Task: estimate the PET-OMAD-S (machine-learned potential) result for neutral antisite sulfur on the selenium sublattice (S_Se) (site 3 of 4) in triclinic Ga₂Se₂S (P1, No. 1) (30-atom simulation cell, with respect to the elemental phases).
Answer: defect formation enthalpy ΔH_f -0.21 eV

Q: What does SevenNet-l3i5 (machine-learned potential) give for a neutral O vacancy (next to 2 Hf and 1 Sn) in Hf2TiSnO8 (Immm) (24-atom cell, from the pure elements)?
A: The defect formation enthalpy ΔH_f is 4.88 eV.

Task: estimate the r2SCAN meta-GGA result for a neutral copper vacancy (V_Cu) (3-fold site) in covellite CuS (36-atom host supercell, S-rich regime) (remark: doubtful: it includes the strain energy of another functional's geometry).
Answer: defect formation enthalpy ΔH_f 0.43 eV

Task: estimate the MACE-MPA-0 (machine-learned potential) result for a neutral oxygen vacancy (V_O) (site 5 of 6) in orthorhombic Ti₃SrBa₂O₉ (Pmm2, No. 25) (30-atom simulation cell, with respect to the elemental phases).
Answer: defect formation enthalpy ΔH_f 5.20 eV

Task: estimate the DFT (PBEsol) result for neutral antisite titanium on the antimony sublattice (Ti_Sb) in rhombohedral W₃Ti₃Sb₂ (R32, No. 155) (32-atom simulation cell, with respect to the elemental phases).
Answer: defect formation enthalpy ΔH_f 0.68 eV

Task: estimate the PBE+D3(BJ) result for a neutral cesium vacancy (V_Cs) (3-fold site) in anticotunnite Cs₂Se (24-atom host supercell, Cs-rich regime) (remark: doubtful: it includes the strain energy of another functional's geometry).
Answer: defect formation enthalpy ΔH_f 2.47 eV

Q: What does AM05 give for a neutral Ge vacancy in beta-Ge3N4 (P63/m) (28-atom cell, Ge-rich) (remark: doubtful: it includes the strain energy of another functional's geometry)?
A: The defect formation enthalpy ΔH_f is 8.75 eV.

Q: What does PBE+D3(BJ) give for a neutral As-on-In antisite (next to 3 As and 1 P) in In2Al3P2As3 (Cm) (30-atom cell, from the pure elements) (remark: doubtful: it includes the strain energy of another functional's geometry)?
A: The defect formation enthalpy ΔH_f is 1.41 eV.

Q: What does DFT (PBEsol) give for a neutral nitrogen vacancy (V_N) (site 1 of 6) in monoclinic Ga₅InN₆ (Cm, No. 8) (36-atom simulation cell, with respect to the elemental phases)?
A: The defect formation enthalpy ΔH_f is 2.29 eV.

Q: What does PET-OMAD-S (machine-learned potential) give for a neutral N vacancy in HfZrN2 (P-6m2) (36-atom cell, from the pure elements)?
A: The defect formation enthalpy ΔH_f is 3.35 eV.

Q: What does r2SCAN meta-GGA give for a neutral Zn vacancy in CdZnTe2 (P3m1) (36-atom cell, from the pure elements)?
A: The defect formation enthalpy ΔH_f is 2.56 eV.

Task: estimate the MACE-MPA-0 (machine-learned potential) result for neutral antisite gallium on the aluminum sublattice (Ga_Al) (site 2 of 4) in rhombohedral ordered Ga₀.₂Al₀.₈Sb (R3m, No. 160) (40-atom simulation cell, with respect to the elemental phases).
Answer: defect formation enthalpy ΔH_f -0.01 eV

Q: What does r²SCAN+D4 give for a neutral bismuth vacancy (V_Bi) (site 2 of 3) in monoclinic BiSbTe₃ (Cm, No. 8) (40-atom simulation cell, with respect to the elemental phases) (remark: doubtful: it includes the strain energy of another functional's geometry)?
A: The defect formation enthalpy ΔH_f is 1.86 eV.

Q: What does PET-OMat-S (machine-learned potential) give for a neutral La vacancy in LaAu2 (Imma) (24-atom cell, La-rich)?
A: The defect formation enthalpy ΔH_f is 2.89 eV.

Q: What does DFT (PBEsol) give for a neutral barium vacancy (V_Ba) in tetragonal Al₄Ba (I4/mmm, No. 139) (45-atom host supercell, Al-rich regime) (remark: doubtful)?
A: The defect formation enthalpy ΔH_f is 1.99 eV.

Task: estimate the AM05 result for neutral antisite germanium on the magnesium sublattice (Ge_Mg) in rhombohedral ordered Mg₀.₅Zn₀.₅GeO₃ (R3, No. 146) (40-atom simulation cell, with respect to the elemental phases) (remark: doubtful: it includes the strain energy of another functional's geometry).
Answer: defect formation enthalpy ΔH_f 5.21 eV

Task: estimate the r²SCAN+D3(BJ)-ATM result for a neutral sulfur vacancy (V_S) (site 1 of 3) in monoclinic Al₂S₃ (Cc, No. 9) (30-atom host supercell, S-rich regime) (remark: doubtful: it includes the strain energy of another functional's geometry).
Answer: defect formation enthalpy ΔH_f 3.39 eV

Task: estimate the PET-MAD-S 1.6 (machine-learned potential) result for a neutral phosphorus vacancy (V_P) in orthorhombic ordered TaAs₀.₅P₀.₅ (Imm2, No. 44) (36-atom simulation cell, with respect to the elemental phases).
Answer: defect formation enthalpy ΔH_f 4.45 eV

Task: estimate the DFT (PBE) result for a neutral gallium vacancy (V_Ga) in trigonal AuSb₂GaTe₅ (P3m1, No. 156) (36-atom simulation cell, with respect to the elemental phases) (remark: doubtful: it includes the strain energy of another functional's geometry).
Answer: defect formation enthalpy ΔH_f 1.01 eV

Q: What does PET-OMat-S (machine-learned potential) give for a neutral Ti vacancy in TiReSi (P-62m) (27-atom cell, from the pure elements)?
A: The defect formation enthalpy ΔH_f is 3.93 eV.

Task: estimate the PBE+D3 result for a neutral Si vacancy (site 2 of 2) in SnSi3O8 (Cmmm) (24-atom cell, from the pure elements) (remark: doubtful: it includes the strain energy of another functional's geometry).
Answer: defect formation enthalpy ΔH_f 13.23 eV

Q: What does DFT (PBEsol) give for a neutral Al vacancy (next to 10 Al, 1 Cu and 1 Ta) in TaCuAl10 (P-1) (36-atom cell, from the pure elements)?
A: The defect formation enthalpy ΔH_f is 0.64 eV.

Q: What does MACE-MPA-0 (machine-learned potential) give for a neutral aluminum vacancy (V_Al) in tetragonal Al₈Cu₂RhTi (P422, No. 89) (24-atom simulation cell, with respect to the elemental phases)?
A: The defect formation enthalpy ΔH_f is 0.11 eV.

Task: estimate the MACE-MPA-0 (machine-learned potential) result for a neutral silicon vacancy (V_Si) (site 1 of 2) in rhombohedral Ge₅Si (R3, No. 146) (24-atom host supercell, Ge-rich regime).
Answer: defect formation enthalpy ΔH_f 2.07 eV

Q: What does DFT (PBE) give for a neutral titanium vacancy (V_Ti) in orthorhombic ordered Zr₀.₅Ti₀.₅O₂ (Pmc2₁, No. 26) (24-atom simulation cell, with respect to the elemental phases) (remark: doubtful: it includes the strain energy of another functional's geometry)?
A: The defect formation enthalpy ΔH_f is 15.33 eV.

Q: What does DFT (PBE) give for a neutral phosphorus vacancy (V_P) (site 2 of 3) in monoclinic Nb₆AsP₅ (C2, No. 5) (36-atom simulation cell, with respect to the elemental phases) (remark: doubtful)?
A: The defect formation enthalpy ΔH_f is 4.13 eV.

Q: What does DFT (PBE) give for a neutral nitrogen vacancy (V_N) (site 1 of 3) in trigonal Al₅GaN₆ (P31m, No. 157) (36-atom simulation cell, with respect to the elemental phases)?
A: The defect formation enthalpy ΔH_f is 5.94 eV.

Task: estimate the DFT-LDA result for neutral antisite tin on the germanium sublattice (Sn_Ge) (site 1 of 4) in monoclinic ordered Sn₀.₂Ge₀.₈Se₀.₂Te₀.₈ (Cm, No. 8) (30-atom simulation cell, with respect to the elemental phases) (remark: doubtful: it includes the strain energy of another functional's geometry).
Answer: defect formation enthalpy ΔH_f -0.37 eV

Task: estimate the r2SCAN meta-GGA result for a neutral Mg-on-Li antisite in LiMgH3 (R3c) (70-atom cell, from the pure elements) (remark: doubtful: it includes the strain energy of another functional's geometry).
Answer: defect formation enthalpy ΔH_f 2.45 eV

Q: What does MACE-MPA-0 (machine-learned potential) give for a neutral germanium vacancy (V_Ge) in FeSi-type RhGe (32-atom host supercell, Rh-rich regime)?
A: The defect formation enthalpy ΔH_f is 0.22 eV.

Q: What does SCAN give for a neutral hafnium vacancy (V_Hf) (next to 6 N) in rhombohedral Hf₄CN₃ (R3̄m, No. 166) (32-atom simulation cell, with respect to the elemental phases) (remark: doubtful: it includes the strain energy of another functional's geometry)?
A: The defect formation enthalpy ΔH_f is 2.24 eV.

Q: What does r²SCAN+D3(BJ) give for a neutral Cu interstitial in trigonal Se (P3221) (27-atom cell, from the pure elements) (remark: doubtful: it includes the strain energy of another functional's geometry)?
A: The defect formation enthalpy ΔH_f is 1.46 eV.